crystal & system & method & result \\
\hline
Ga-substituted polar orthorhombic HfO₂ with Ga on 18.8% of cation sites and 4.69% of the O sites vacant to compensate it & fully relaxed, single Hf₂₆Ga₆O₆₁ SQS & r²SCAN+rVV10 & effective coordination number of Ga 4.7; mean bond length of Ga 1.938 Å; effective coordination number of Hf 6.4; mean bond length of Hf 2.115 Å; effective coordination number of O 3.2; mean bond length of O 2.082 Å \\
wurtzite-structure GaN containing 12.5 at.% beryllium and 12.5 at.% titanium relative to total cations & fully relaxed, single Ga₃₆Be₆Ti₆N₄₈ SQS & r²SCAN+rVV10 & effective coordination number of Ga 4.0; mean bond length of Ga 1.941 Å; effective coordination number of Ti 3.9; mean bond length of Ti 1.919 Å; effective coordination number of Be 3.9; mean bond length of Be 1.811 Å \\
layered hexagonal (held flat) GaN with La on 16.7% of the cation sites & clamped to the wurtzite phase's (0001) plane at +2% biaxial strain, one quasi-random Ga40La8N48 cell & r²SCAN+rVV10 & effective coordination number of Ga 3.4; mean bond length of Ga 1.922 Å; effective coordination number of La 4.2; mean bond length of La 2.356 Å; effective coordination number of N 2.9; mean bond length of N 1.925 Å \\
planar-constrained hexagonal h-GaN with 50% of the cations replaced by Sc & -2% biaxial strain relative to the wurtzite phase's (0001) plane, one Ga₂₄Sc₂₄N₄₈ SQS cell & r²SCAN+rVV10 & effective coordination number of Ga 3.1; mean bond length of Ga 1.857 Å; effective coordination number of Sc 3.9; mean bond length of Sc 2.034 Å; effective coordination number of N 3.3; mean bond length of N 1.929 Å \\
B3-type GaN with cation-site occupancies of 16.7% Ca and 16.7% Si & fully relaxed, single Ga₃₂Ca₈Si₈N₄₈ SQS & r²SCAN+rVV10 & effective coordination number of Ga 3.8; mean bond length of Ga 1.950 Å; effective coordination number of Si 3.9; mean bond length of Si 1.777 Å; effective coordination number of Ca 4.0; mean bond length of Ca 2.238 Å \\
layered hexagonal (held flat) GaN with Yb on 4.17% of the cation sites & stress-free, one quasi-random Ga46Yb2N48 cell & r²SCAN+rVV10 & effective coordination number of Ga 3.5; mean bond length of Ga 1.944 Å; effective coordination number of Yb 4.5; mean bond length of Yb 2.182 Å; effective coordination number of N 3.5; mean bond length of N 1.949 Å \\
calcium and hafnium co-doped GaN, rocksalt phase, at 25% and 25% of the cation sites, respectively & fully relaxed, single Ga₂₄Ca₁₂Hf₁₂N₄₈ SQS & r²SCAN+rVV10 & effective coordination number of Ga 4.2; mean bond length of Ga 2.046 Å; effective coordination number of Hf 5.7; mean bond length of Hf 2.197 Å; effective coordination number of Ca 5.7; mean bond length of Ca 2.418 Å \\
B3-type GaN with cation-site occupancies of 16.7% Ca and 16.7% Ge & fully relaxed, single Ga₃₂Ca₈Ge₈N₄₈ SQS & r²SCAN+rVV10 & effective coordination number of Ga 3.9; mean bond length of Ga 1.953 Å; effective coordination number of Ge 3.9; mean bond length of Ge 1.886 Å; effective coordination number of Ca 4.0; mean bond length of Ca 2.246 Å \\
Sc-doped wurtzite GaN with Sc on 41.7% of cation sites & (0001) film, -3% biaxial strain, one Ga₂₈Sc₂₀N₄₈ SQS & r²SCAN+rVV10 & effective coordination number of Ga 4.0; mean bond length of Ga 1.944 Å; effective coordination number of Sc 4.0; mean bond length of Sc 2.056 Å; effective coordination number of N 3.9; mean bond length of N 1.983 Å \\
layered hexagonal (held flat) GaN with Ca on 25% of the cation sites and Si on 25% of the cation sites & stress-free, one quasi-random Ga24Ca12Si12N48 cell & r²SCAN+rVV10 & effective coordination number of Ga 3.5; mean bond length of Ga 1.946 Å; effective coordination number of Ca 4.6; mean bond length of Ca 2.309 Å; effective coordination number of Si 3.7; mean bond length of Si 1.763 Å \\
zinc and hafnium co-doped GaN, rocksalt phase, at 16.7% and 16.7% of the cation sites, respectively & fully relaxed, single Ga₃₂Zn₈Hf₈N₄₈ SQS & r²SCAN+rVV10 & effective coordination number of Ga 5.8; mean bond length of Ga 2.120 Å; effective coordination number of Hf 5.9; mean bond length of Hf 2.175 Å; effective coordination number of Zn 5.8; mean bond length of Zn 2.196 Å \\
Er-doped wurtzite GaN with Er on 8.33% of cation sites & fully relaxed, single Ga₄₄Er₄N₄₈ SQS & r²SCAN+rVV10 & effective coordination number of Ga 4.0; mean bond length of Ga 1.951 Å; effective coordination number of Er 4.0; mean bond length of Er 2.182 Å; effective coordination number of N 3.9; mean bond length of N 1.960 Å \\
Hf-doped wurtzite GaN with Hf on 12.5% of cation sites and charge-compensating vacancies on 4.17% of cation sites & fully relaxed, single Ga₄₀Hf₆N₄₈ SQS & r²SCAN+rVV10 & effective coordination number of Ga 4.0; mean bond length of Ga 1.948 Å; effective coordination number of Hf 4.0; mean bond length of Hf 2.054 Å; effective coordination number of N 3.8; mean bond length of N 1.958 Å \\
rock salt GaN with Mg on 8.33% of the cation sites and Si on 8.33% of the cation sites & stress-free, one quasi-random Ga40Mg4Si4N48 cell & r²SCAN+rVV10 & effective coordination number of Ga 5.9; mean bond length of Ga 2.097 Å; effective coordination number of Si 6.0; mean bond length of Si 1.954 Å; effective coordination number of Mg 6.0; mean bond length of Mg 2.172 Å \\
wurtzite GaN in which Be replaces 18.8% of the cations and 6.25% of the N sites are left vacant for charge compensation & fully relaxed, single Ga₃₉Be₉N₄₅ SQS & r²SCAN+rVV10 & effective coordination number of Ga 3.9; mean bond length of Ga 1.933 Å; effective coordination number of Be 3.2; mean bond length of Be 1.707 Å; effective coordination number of N 3.7; mean bond length of N 1.875 Å \\
Sc-doped wurtzite GaN with Sc on 25% of cation sites & (0001) film, +1% biaxial strain, one Ga₃₆Sc₁₂N₄₈ SQS & r²SCAN+rVV10 & effective coordination number of Ga 4.0; mean bond length of Ga 1.963 Å; effective coordination number of Sc 4.0; mean bond length of Sc 2.085 Å; effective coordination number of N 3.9; mean bond length of N 1.987 Å \\
wurtzite-structure GaN containing 8.33 at.% magnesium and 8.33 at.% titanium relative to total cations & (0001) film, 0% biaxial strain, one Ga₄₀Mg₄Ti₄N₄₈ SQS & r²SCAN+rVV10 & effective coordination number of Ga 4.0; mean bond length of Ga 1.945 Å; effective coordination number of Mg 4.0; mean bond length of Mg 2.045 Å; effective coordination number of Ti 4.0; mean bond length of Ti 1.928 Å \\
Ga-doped monoclinic ZrO₂ (P21/c) with Ga on 6.25% of cation sites and charge-compensating vacancies on 1.56% of O sites & fully relaxed, single Zr₃₀Ga₂O₆₃ SQS & r²SCAN+rVV10 & effective coordination number of Ga 5.1; mean bond length of Ga 1.982 Å; effective coordination number of Zr 6.6; mean bond length of Zr 2.134 Å; effective coordination number of O 3.4; mean bond length of O 2.127 Å \\
monoclinic (P21/c) Hf0.5Zr0.5O2 with Ga on 6.25% of the cation sites and compensating vacancies on 1.56% of the O sites & stress-free, one quasi-random Hf15Zr15Ga2O63 cell & r²SCAN+rVV10 & effective coordination number of Ga 5.2; mean bond length of Ga 1.988 Å; effective coordination number of Hf 6.6; mean bond length of Hf 2.123 Å; effective coordination number of Zr 6.6; mean bond length of Zr 2.131 Å \\
Ga/Ta co-substituted Pca2₁ HfO₂ (Ga on 12.5% of cation sites, Ta on 12.5% of cation sites) & fully relaxed, single Hf₂₄Ga₄Ta₄O₆₄ SQS & r²SCAN+rVV10 & effective coordination number of Ga 5.4; mean bond length of Ga 2.008 Å; effective coordination number of Hf 6.5; mean bond length of Hf 2.116 Å; effective coordination number of Ta 6.4; mean bond length of Ta 2.032 Å \\
P42/nmc Hf₀.₅Zr₀.₅O₂ containing 6.25 cation% Gd, 6.25 cation% Ga and compensating vacancies on 3.12% of O sites & fully relaxed, single Hf₁₄Zr₁₄Gd₂Ga₂O₆₂ SQS & r²SCAN+rVV10 & effective coordination number of Ga 4.1; mean bond length of Ga 1.891 Å; effective coordination number of O 3.3; mean bond length of O 2.134 Å \\
wurtzite-structure GaN containing 4.17 at.% zinc and 2.08 at.% niobium relative to total cations & fully relaxed, single Ga₄₅Zn₂NbN₄₈ SQS & r²SCAN+rVV10 & effective coordination number of Ga 4.0; mean bond length of Ga 1.944 Å; effective coordination number of Zn 4.0; mean bond length of Zn 2.019 Å; effective coordination number of Nb 4.0; mean bond length of Nb 1.949 Å \\
wurtzite-structure GaN containing 25 at.% magnesium and 25 at.% hafnium relative to total cations & fully relaxed, single Ga₂₄Mg₁₂Hf₁₂N₄₈ SQS & r²SCAN+rVV10 & effective coordination number of Ga 3.9; mean bond length of Ga 1.959 Å; effective coordination number of Mg 3.9; mean bond length of Mg 2.074 Å; effective coordination number of Hf 3.9; mean bond length of Hf 2.047 Å \\
wurtzite GaN with Mg on 8.33% of the cation sites and Sn on 8.33% of the cation sites & stress-free, one quasi-random Ga40Mg4Sn4N48 cell & r²SCAN+rVV10 & effective coordination number of Ga 4.0; mean bond length of Ga 1.949 Å; effective coordination number of Mg 4.0; mean bond length of Mg 2.049 Å; effective coordination number of Sn 4.0; mean bond length of Sn 2.050 Å \\
rock salt Ga0.75Sc0.25N with Y on 2.08% of the cation sites & stress-free, one quasi-random Ga35Sc12YN48 cell & r²SCAN+rVV10 & effective coordination number of Ga 5.9; mean bond length of Ga 2.129 Å; effective coordination number of Sc 5.9; mean bond length of Sc 2.195 Å; effective coordination number of Y 5.9; mean bond length of Y 2.265 Å \\
Sc-doped wurtzite GaN with Sc on 8.33% of cation sites & (0001) film, +1% biaxial strain, one Ga₄₄Sc₄N₄₈ SQS & r²SCAN+rVV10 & effective coordination number of Ga 4.0; mean bond length of Ga 1.957 Å; effective coordination number of Sc 4.0; mean bond length of Sc 2.073 Å; effective coordination number of N 4.0; mean bond length of N 1.964 Å \\
rocksalt-structured GaN with substitutional Zr (18.8% of cation sites) and charge-compensating cation vacancies (6.25% of cation sites) & fully relaxed, single Ga₃₆Zr₉N₄₈ SQS & r²SCAN+rVV10 & effective coordination number of Ga 5.3; mean bond length of Ga 2.090 Å; effective coordination number of Zr 5.7; mean bond length of Zr 2.186 Å; effective coordination number of N 5.1; mean bond length of N 2.114 Å \\
B-doped wurtzite GaN with B on 4.17% of cation sites & (0001) film, +1% biaxial strain, one Ga₄₆B₂N₄₈ SQS & r²SCAN+rVV10 & effective coordination number of Ga 4.0; mean bond length of Ga 1.951 Å; effective coordination number of B 4.0; mean bond length of B 1.665 Å; effective coordination number of N 3.8; mean bond length of N 1.926 Å \\
layered hexagonal (held flat) GaN with Zn on 8.33% of the cation sites and Si on 8.33% of the cation sites & stress-free, one quasi-random Ga40Zn4Si4N48 cell & r²SCAN+rVV10 & effective coordination number of Ga 3.6; mean bond length of Ga 1.943 Å; effective coordination number of Zn 3.3; mean bond length of Zn 1.972 Å; effective coordination number of Si 4.1; mean bond length of Si 1.828 Å \\
zinc blende Ga₀.₇₅Sc₀.₂₅N doped with 2.08% Lu on the cation sites & fully relaxed, single Ga₃₅Sc₁₂LuN₄₈ SQS & r²SCAN+rVV10 & effective coordination number of Ga 4.0; mean bond length of Ga 1.960 Å; effective coordination number of Sc 4.0; mean bond length of Sc 2.069 Å; effective coordination number of Lu 4.0; mean bond length of Lu 2.138 Å \\
wurtzite GaN with Ca on 8.33% of the cation sites and Zr on 8.33% of the cation sites & (0001) film at 0% biaxial strain, one quasi-random Ga40Ca4Zr4N48 cell & r²SCAN+rVV10 & effective coordination number of Ga 3.9; mean bond length of Ga 1.954 Å; effective coordination number of Ca 4.0; mean bond length of Ca 2.266 Å; effective coordination number of Zr 4.1; mean bond length of Zr 2.075 Å \\
zinc and hafnium co-doped GaN, rocksalt phase, at 8.33% and 8.33% of the cation sites, respectively & fully relaxed, single Ga₄₀Zn₄Hf₄N₄₈ SQS & r²SCAN+rVV10 & effective coordination number of Ga 5.9; mean bond length of Ga 2.112 Å; effective coordination number of Hf 5.9; mean bond length of Hf 2.169 Å; effective coordination number of Zn 5.9; mean bond length of Zn 2.193 Å \\